When boundary diffusion of In in fcc Cu along the Σ11 (113)[1$\bar{1}$0] symmetric tilt boundary is calculated with DFT-PBEsol (remark: the same calculation in r2SCAN missed its lab check), the segregation energy, E$_{seg}$, with respect to the most stable bulk site in Cu (negative for attraction) is -0.39 eV.